Computed values

| Formula | Space group | Case | Functional | Electron affinity [eV] |
|---|---|---|---|---|
| ZnAl2Se4 | I-42m | (101) surface, 4.9 Å film | PBEsol | 4.82 |
| ZrS2 | R-3m | sheet, 4 layers | vdW-DF3-opt1 | 5.72 |